{"formula": "HfNi₂Zn", "sg": "#123", "xc": "r2SCAN+rVV10", "formation energy [eV/atom]": -0.34}
{"formula": "Rb₂LiCrH₆", "sg": "#164", "xc": "DFT-PBEsol", "formation energy [eV/atom]": -0.23}
{"formula": "Zr₂MoSi₂", "sg": "#127", "xc": "DFT-PBEsol", "formation energy [eV/atom]": -0.87}
{"formula": "NiPtSe2", "sg": "Pnnm", "xc": "MS-B86bl", "formation energy [eV/atom]": -0.04}
{"formula": "MnCu₃Te₄", "sg": "#215", "xc": "PET-OMat-S (machine-learned potential)", "formation energy [eV/atom]": -0.12}
{"formula": "Ba₃MgTa₂Se₉", "sg": "#164", "xc": "DFT (LDA)", "remark": "doubtful: it includes the strain energy of another functional's geometry", "formation energy [eV/atom]": -1.25}
{"formula": "Fe₇Al", "sg": "#139", "xc": "MACE-MPA-0 (machine-learned potential)", "formation energy [eV/atom]": -0.10}
{"formula": "In₄N₂PSb", "sg": "#38", "xc": "PET-MAD-S 1.6 (machine-learned potential)", "formation energy [eV/atom]": 0.05}
{"formula": "TaPCl", "sg": "#8", "xc": "r2SCAN+D3(BJ)", "formation energy [eV/atom]": -0.73}
{"formula": "Rh4CuNiAl6", "sg": "C2/m", "xc": "MACE-MPA-0 (machine-learned potential)", "formation energy [eV/atom]": -0.88}
{"formula": "TiMo2S8", "sg": "C2/m", "xc": "DFT-HSE06", "remark": "doubtful: it includes the strain energy of another functional's geometry", "formation energy [eV/atom]": -0.40}
{"formula": "Cu₂Ge₃Se₅", "sg": "#166", "xc": "PET-MAD-S 1.6 (machine-learned potential)", "formation energy [eV/atom]": -0.14}